Within r2SCAN+rVV10//rev-vdW-DF2, the dissociation of adsorbed CH3OH into CH2OH* and H* on Rh(111) bearing 1.3 hexafluoroacetylacetonate per nm² (1.57 nm² cell, hfac: hexafluoroacetylacetonate) (remark: the same calculation in rev-vdW-DF2 missed its lab check on clean surfaces' barriers; the slab's lower magnetic state isn't used; the clean surface's cell may differ in width) is found to have a TS energy shift, covered minus clean surface, gas-referenced of -0.40 eV.
Within rev-vdW-DF2, the reaction CH3CH2OH* → CH2CH2OH* + H* on Ru(0001) precovered with 1.3 dmpd per nm² (1.59 nm² cell, dmpd: 2,4-dimethylpentadienyl) (remark: this method missed its lab check on clean surfaces' barriers; the clean surface's cell may differ in width) is found to have a TS energy shift, covered minus clean surface, gas-referenced of 0.20 eV.
the reaction Ir(hfac)(CO)2* → Ir(CO)2* + hfac* on Ir(111) precovered with 5.6 NH per nm² (1.61 nm² cell, hfac: hexafluoroacetylacetonate) was studied in rev-vdW-DF2 (remark: this method missed its lab check on clean surfaces' barriers; the layer has a lower arrangement that the search missed; the barrier may be too high, as the path starts above the reactants' lowest state; counts from the reactant's rearranged layer; the top may be too high, as its layer is in a higher form than the reactant's; the search may have missed a lower arrangement of the layer; the clean surface's value is doubtful), where its TS energy shift, covered minus clean surface, gas-referenced equals 0.89 eV.